{"compound": "monoclinic Zr3Ni2Ge4", "space_group": "C2/m, No. 12", "method": "r2SCAN", "electrons per atom (filled shells, Ge 4p)": 3.0, "band centre from the Fermi level (filled shells, Ge 4p) [eV]": -3.92}
{"compound": "hexagonal Sc3PdZn3Ge2", "space_group": "P-62m, No. 189", "method": "r2SCAN", "electrons per atom (filled shells, Sc 3d)": 2.0, "band centre from the Fermi level (filled shells, Sc 3d) [eV]": -2.03, "electrons per atom (filled shells, Pd 4d)": 9.4, "band centre from the Fermi level (filled shells, Pd 4d) [eV]": -3.47, "electrons per atom (filled shells, Zn 3d)": 10, "band centre from the Fermi level (filled shells, Zn 3d) [eV]": -7.43}
{"compound": "BaIrIn", "space_group": "P21/c", "method": "r2SCAN", "electrons per atom (filled shells, In 5p)": 2.3, "band centre from the Fermi level (filled shells, In 5p) [eV]": -2.28}
{"compound": "tetragonal Co2Sc3B2N3", "space_group": "I4/mmm, No. 139", "method": "r2SCAN", "electrons per atom (filled shells, Co 3d)": 7.9, "band centre from the Fermi level (filled shells, Co 3d) [eV]": -2.18, "electrons per atom (filled shells, Sc 3d)": 1.5, "band centre from the Fermi level (filled shells, Sc 3d) [eV]": -3.78, "electrons per atom (filled shells, B 2p)": 2.4, "band centre from the Fermi level (filled shells, B 2p) [eV]": -4.67}
{"compound": "tetragonal Ba2MnPd4As3", "space_group": "P-4m2, No. 115", "method": "r2SCAN", "electrons per atom (filled shells, As 4s)": 1.7, "band centre from the Fermi level (filled shells, As 4s) [eV]": -11.18, "electrons per atom (filled shells, As 4p)": 4.0, "band centre from the Fermi level (filled shells, As 4p) [eV]": -3.30}
{"compound": "tetragonal CsPdPS4", "space_group": "I4/mcm, No. 140", "method": "r2SCAN+rVV10", "electrons per atom (filled shells, Cs 5p)": 6.0, "band centre from the valence band top (filled shells, Cs 5p) [eV]": -7.63, "electrons per atom (filled shells, Pd 4d)": 8.9, "band centre from the valence band top (filled shells, Pd 4d) [eV]": -2.00, "electrons per atom (filled shells, P 3p)": 2.8, "electrons per atom (filled shells, S 3p)": 4.6}
{"compound": "tetragonal HfPd7Ge2", "space_group": "I4/mmm, No. 139", "method": "r2SCAN", "electrons per atom (filled shells, Hf 5d)": 2.7, "band centre from the Fermi level (filled shells, Hf 5d) [eV]": -3.46, "electrons per atom (filled shells, Pd 4d)": 9.3, "band centre from the Fermi level (filled shells, Pd 4d) [eV]": -3.57, "electrons per atom (filled shells, Ge 4s)": 1.4, "band centre from the Fermi level (filled shells, Ge 4s) [eV]": -9.48}
{"compound": "tetragonal Hf2Pt2InBi", "space_group": "I-42d, No. 122", "method": "r2SCAN", "electrons per atom (filled shells, In 5p)": 2.5, "band centre from the valence band top (filled shells, In 5p) [eV]": -2.55, "electrons per atom (filled shells, Bi 6s)": 1.6, "band centre from the valence band top (filled shells, Bi 6s) [eV]": -11.78, "electrons per atom (filled shells, Bi 6p)": 3.5, "band centre from the valence band top (filled shells, Bi 6p) [eV]": -3.65}
{"compound": "Cs3NaAu2As2", "space_group": "Pm", "method": "r2SCAN+rVV10", "electrons per atom (filled shells, As 4p)": 4.4, "band centre from the valence band top (filled shells, As 4p) [eV]": -1.57}
{"compound": "tetragonal V2RuRh9", "space_group": "P4/mmm, No. 123", "method": "r2SCAN", "electrons per atom (filled shells, V 3d)": 3.7, "band centre from the Fermi level (filled shells, V 3d) [eV]": -2.45, "electrons per atom (filled shells, Ru 4d)": 7.1, "band centre from the Fermi level (filled shells, Ru 4d) [eV]": -3.04, "electrons per atom (filled shells, Rh 4d)": 8.2, "band centre from the Fermi level (filled shells, Rh 4d) [eV]": -3.24}
{"compound": "tetragonal La3AuZn2", "space_group": "P4/mmm, No. 123", "method": "r2SCAN", "electrons per atom (filled shells, La 5d)": 2.5, "band centre from the Fermi level (filled shells, La 5d) [eV]": -1.78, "electrons per atom (filled shells, La 4f)": 0.2, "band centre from the Fermi level (filled shells, La 4f) [eV]": -1.30, "electrons per atom (filled shells, Au 5d)": 9.6, "band centre from the Fermi level (filled shells, Au 5d) [eV]": -4.92}
{"compound": "monoclinic NbCoB", "space_group": "P21/m, No. 11", "method": "r2SCAN", "electrons per atom (filled shells, Nb 4d)": 4.1, "band centre from the Fermi level (filled shells, Nb 4d) [eV]": -3.05, "electrons per atom (filled shells, Co 3d)": 7.8, "band centre from the Fermi level (filled shells, Co 3d) [eV]": -2.35, "electrons per atom (filled shells, B 2p)": 2.7, "band centre from the Fermi level (filled shells, B 2p) [eV]": -3.59}